[r2SCAN] Rb5Lu3F14 (P4/mnc, no. 128): net magnetic moment = 0.00 μB per atom
[r2SCAN, of the electrons alone, at long wavelengths] KSbTe2 (C2/c, no. 15): birefringence = 1.084, refractive index = 2.811